Relaxed structures from a DFT study of the reaction C2H5* + H* → C2H6(g) (recombinative desorption) at two top atoms that face each other across a trough (Al-C2H5 and As-H) on otherwise clean AlAs(110)

They can include metastable forms and reference structures, such as a clean host or a free molecule. Learned potentials proposed many of the starting structures, and made any amorphous part.

A slab (Al30As30C2H18), relaxed in r2SCAN+rVV10 with the first 24 atoms held:
80
Lattice="12.0183 0 0 0 11.331 0 0 0 27.5" pbc="T T F"
H 0 0.912 6
H 4.006 0.912 6
H 8.012 0.912 6
H 2.003 3.366 6.041
H 6.009 3.366 6.041
H 10.015 3.366 6.041
H 0 6.578 6
H 4.006 6.578 6
H 8.012 6.578 6
H 2.003 9.031 6.041
H 6.009 9.031 6.041
H 10.015 9.031 6.041
Al 0 0 7.29
Al 4.006 0 7.29
Al 8.012 0 7.29
As 2.003 4.249 7.29
As 6.009 4.249 7.29
As 10.015 4.249 7.29
Al 0 5.665 7.29
Al 4.006 5.665 7.29
Al 8.012 5.665 7.29
As 2.003 9.915 7.29
As 6.009 9.915 7.29
As 10.015 9.915 7.29
Al 2.011 8.411 9.248
As 8.013 1.344 9.317
As 4.009 1.355 9.31
As 12.016 1.353 9.31
Al 2.003 2.769 9.274
Al 6.015 2.769 9.271
Al 10.01 2.767 9.269
As 0.001 7.008 9.325
As 4.007 6.996 9.332
As 8.01 7.015 9.318
Al 6.001 8.419 9.265
Al 10.015 8.419 9.263
As 2.007 4.161 11.303
As 6.018 4.17 11.291
As 10.006 4.175 11.291
Al 0.002 5.585 11.308
Al 4.013 5.591 11.338
Al 8.007 5.609 11.307
As 2.004 9.834 11.262
As 6.011 9.809 11.305
As 10.009 9.804 11.305
Al 4.023 11.247 11.268
Al 8.009 11.244 11.288
Al 12.001 11.237 11.262
As 4.019 1.408 13.232
As 12.016 1.396 13.221
Al 2.048 8.334 13.216
As 8 1.369 13.27
As -0.001 6.997 13.348
As 8.002 7.015 13.345
Al 2.01 2.834 13.409
Al 9.996 2.804 13.36
Al 6.017 2.852 13.393
As 4.021 6.94 13.375
Al 5.97 8.418 13.374
Al 10.014 8.423 13.378
Al 8.016 10.885 14.842
Al 4.231 10.991 14.831
Al 11.811 10.98 14.819
Al 0.031 5.096 14.888
Al 7.97 5.126 14.893
As 2.011 9.973 15.145
Al 3.987 5.472 15.422
As 2.009 3.953 15.531
As 5.986 3.983 15.522
As 10.005 3.98 15.504
As 6.057 9.665 15.546
As 9.982 9.66 15.549
H 2.014 9.05 16.332
C 3.894 6.606 17.036
H 2.92 7.115 17.024
H 4.648 7.4 16.988
C 4.042 5.814 18.341
H 3.287 5.028 18.421
H 5.018 5.324 18.397
H 3.946 6.449 19.226
